First-principles data

We ran r²SCAN on Si on Hf's site next to interstitial Li in monoclinic HfO2 (P21/c) (charge -1, atom: O with 1 Si at 1.71 Å and 2 Hf at 2.06 to 2.12 Å, 1.7 Å from the defect) and found that its O Bader charge q (ground state) is -1.47 e and its change in O Bader charge relative to the perfect crystal is -0.18 e.